{"formula": "InTaO₃", "sg": "C2/m", "case": "(100) slab, t_film = 9.5 Å", "xc": "PBEsol", "conduction band minimum below the vacuum level [eV]": 4.3}
{"formula": "Zr2Pt2GaBi", "sg": "I-42d", "xc": "PBEsol", "V/N [Å³ per atom]": 21}
{"formula": "Ga₇P₂As₅", "sg": "Cm", "case": "neutral gallium-site vacancy (site 5 of 7), 28-atom supercell, referenced to the pure elements", "xc": "PET-OMat-S (machine-learned potential)", "E_form [eV]": 3.0}
{"formula": "Sr4RuFe3O12", "sg": "P4/mmm", "xc": "r²SCAN", "a [Å]": 5.490, "cell length c [Å]": 7.747}
{"formula": "Sc4IrCu2Zn", "sg": "R-3m", "case": "(10-10) surface, 4.0 Å film", "xc": "HSE06", "theoretical band gap [eV]": 0.0}
{"formula": "CsFeF₄", "sg": "Pbcm", "case": "substitutional rubidium on the cesium site, 1 out of 4", "xc": "PBEsol+U", "remark": "not the ground state", "net μ_spin per cell [Bohr magnetons]": 20, "highest spin moment of any atom [Bohr magnetons]": 4.518}
{"formula": "BaZrO₃", "sg": "Imma", "case": "substitutional bismuth on the zirconium site, 1 out of 8", "xc": "PBEsol", "energy of substitution [eV]": 8.1}
{"formula": "Ru₂O₅", "sg": "C2/m", "case": "neutral ruthenium-site vacancy, 28 atoms/cell", "xc": "HSE06", "DOS within ~0.4 eV of EF [states/eV per atom]": 0.314}
{"formula": "CoPTe", "sg": "P2₁/c", "case": "(010) slab, t_film = 11.5 Å", "xc": "r2SCAN+rVV10", "remark": "doubtful: the gap is so narrow that the bands may be crossed or inverted", "theoretical direct gap Eg,dir [eV]": 0.226}
{"formula": "Li₄BaBi₂", "sg": "R-3m", "case": "(10-10) slab, t_film = 5.6 Å", "xc": "r²SCAN", "remark": "doubtful: the cells may differ in a second way, such as a distortion that only some of them made, so their differences needn't come from the stated change", "surface energy γ [J/m²]": 0.6}
{"formula": "CsHSe", "sg": "R3m", "case": "substitutional antimony on the selenium site, 1 out of 16", "xc": "r²SCAN", "a [Å]": 5.726, "cell length c [Å]": 10.98, "avg. dopant–NN distance [Å]": 1.727, "volumetric strain based on volume per atom [%]": 1.303}
{"formula": "TlAlI₄", "sg": "P2₁/c", "case": "neutral iodine-site vacancy (site 1 of 4), 24 atoms/cell", "xc": "HSE06", "theoretical largest eigenvalue gap in the neighborhood of the Fermi level [eV]": 1.887, "theoretical HOMO-LUMO gap [eV]": 1.887, "net μ_spin per cell [Bohr magnetons]": 1, "highest spin moment of any atom [Bohr magnetons]": 0.309}
{"formula": "Hf₆Sn₂Ge", "case": "(10-10) thin film, slab thickness of about 13 Å, indexed in the ordered cell, Sn atoms nearest the surface replaced with Pb", "xc": "r²SCAN", "E_vac − EF [eV]": 4.0}
{"formula": "SrWO₄", "sg": "C2/c", "case": "substitutional platinum on the tungsten site, 1 out of 4", "xc": "AM05+U", "remark": "doubtful: the moment doesn't fit the electron count, so bands are partly filled on this k-mesh", "net μ_spin per cell [Bohr magnetons]": 1.875, "highest spin moment of any atom [Bohr magnetons]": 0.600}
{"formula": "Sc₂AgGa₂", "sg": "C2/m", "xc": "r²SCAN", "a [Å]": 10.34, "lattice parameter b [Å]": 4.247, "cell length c [Å]": 9.777}
{"formula": "Cs₂BiF₆", "sg": "Fm-3m", "case": "(111) slab, t_film = 16.1 Å", "xc": "PBEsol", "E_vac − EF [eV]": 5.6}
{"formula": "MgAg₂I₄", "sg": "I-42m", "xc": "HSE06", "V/N [Å³ per atom]": 39}
{"formula": "Cr3B2", "sg": "P4/mbm", "case": "neutral H interstitial, 30-atom cell", "xc": "r²SCAN", "DOS within ~0.4 eV of EF [states/eV per atom]": 0.705}
{"formula": "AcScTeO₆", "sg": "P312", "xc": "HSE06", "formation energy per atom [eV atom⁻¹]": -2.6}
{"formula": "double perovskite Ca2FeOsO6", "sg": "P21/c", "case": "neutral F interstitial, 40-atom cell", "xc": "PBEsol", "remark": "doubtful", "net μ_spin per cell [Bohr magnetons]": 9, "highest spin moment of any atom [Bohr magnetons]": 3.549}
{"formula": "Nb₄N₅", "sg": "I4/m", "case": "substitutional phosphorus on the nitrogen site (4-fold site), with 5% phosphorus", "xc": "PBEsol", "DOS within ~0.4 eV of EF [states/eV per atom]": 0.289}
{"formula": "CsRbTlSb", "sg": "Imm2", "xc": "PBEsol", "V/N [Å³ per atom]": 42}
{"formula": "ordered GaSe₀.₇₅S₀.₂₅", "sg": "P-6m2", "case": "neutral selenium-site vacancy (site 3 of 3), 48-atom supercell, referenced to the pure elements", "xc": "LDA", "remark": "doubtful: it includes the strain energy of another functional's geometry", "E_form [eV]": 2.9}
{"formula": "CuGeSiP₃", "sg": "Cm", "xc": "PET-OMAD-S (machine-learned potential)", "remark": "without LO-TO splitting", "top zone-centre optical mode [cm⁻¹]": 488}
{"formula": "CaY₂ZrAs₄", "sg": "P2/m", "case": "substitutional sodium on the calcium site, 1 out of 4", "xc": "HISS", "DOS within ~0.4 eV of EF [states/eV per atom]": 0.162}
{"formula": "Mg3Ru", "sg": "I4/mmm", "case": "(100) surface, 6.1 Å film", "xc": "HSE06", "remark": "doubtful: the cell's symmetry or starting geometry may have kept it from a lower structure", "E_vac − EF [eV]": 3.7}
{"formula": "Ba₂SH₂", "sg": "P-3m1", "xc": "LDA", "theoretical band gap [eV]": 1.8}
{"formula": "Zr₃PtCu₂Al₃", "sg": "P31m", "case": "neutral platinum on the aluminum site, 27 atoms/cell", "xc": "r2SCAN+SOC", "DOS within ~0.4 eV of EF [states/eV per atom]": 0.600}
{"formula": "SrAgTaS4", "sg": "P21/m", "xc": "r²SCAN", "V/N [Å³ per atom]": 25}
{"formula": "Sr₄YPt₄", "sg": "C2/m", "xc": "PET-OMAD-S (machine-learned potential)", "remark": "doubtful: it relaxed to a cell whose proportions differ from the given one's by over 8%", "bulk elastic modulus [GPa]": 52}
{"formula": "SrPdAuSi₂", "sg": "I-4m2", "case": "(100) slab, t_film = 6.5 Å", "xc": "r²SCAN", "mean nearest-neighbor separation [Å]": 2.603, "extent of the slab's atomic coordinates along the surface normal [Å]": 4.696, "shortest nearest-neighbor distance [Å]": 2.363}
{"formula": "Sr₃In₁₁", "sg": "C2/m", "case": "substitutional potassium on the strontium site (12-fold site), 1 out of 6", "xc": "MACE-MPA-0 (machine-learned potential)", "energy of substitution [eV]": 0.9}